DFT results

amorphous SiO2 with 4.1 OH per 100 Å² of surface, tricarbonyl(trimethylenemethane)ruthenium adsorbed on a full inhibitor layer of methanesulfonic acid (bound by MeSO3H + OH* → CH3SO3* + H2O; 3.4 per nm²), surface cell area 1.45 nm² by transition-state theory on HSE06-D3(BJ)//r2SCAN+rVV10 (remark: not checked against measurements; one patch of a glass that a learned potential made; the slab has a lower form; with estimated vibrations) → Arrhenius activation energy of molecular desorption (250 °C) 0.57 eV, log10 of the rate constant of molecular desorption in s⁻¹ (150 °C) 10.7, log10 of the rate constant of molecular desorption in s⁻¹ (250 °C) 12.1, log10 of the rate constant of molecular desorption in s⁻¹ (350 °C) 12.9
amorphous Si3N4 with 4.3 NH2 and 4.3 NH per nm², Mo(CO)6 adsorbed on a full inhibitor layer of methanesulfonic acid (bound by MeSO3H + NH2* → CH3SO3* + NH3; 3.4 per nm²), less one molecule per cell,, 1.16 nm² cell by transition-state theory on ωB97M-V//r2SCAN+rVV10 (remark: not checked against measurements; one patch of a glass that a learned potential made; the slab has a lower form; with estimated vibrations) → Arrhenius activation energy of molecular desorption (250 °C) 0.64 eV, log10 of the rate constant of molecular desorption in s⁻¹ (150 °C) 8.7, log10 of the rate constant of molecular desorption in s⁻¹ (250 °C) 10.2, log10 of the rate constant of molecular desorption in s⁻¹ (350 °C) 11.2
clean tungsten (110) surface, HfI4 adsorbed, surface cell area 1.13 nm² by transition-state theory on rev-vdW-DF2//r2SCAN+rVV10 (remark: this method missed its lab check on desorption) → Arrhenius activation energy of molecular desorption (250 °C) 4.81 eV, log10 of the rate constant of molecular desorption in s⁻¹ (150 °C) -39.4, log10 of the rate constant of molecular desorption in s⁻¹ (250 °C) -28.4, log10 of the rate constant of molecular desorption in s⁻¹ (350 °C) -21.0, log10 of the rate constant of molecular desorption in s⁻¹ (450 °C) -15.6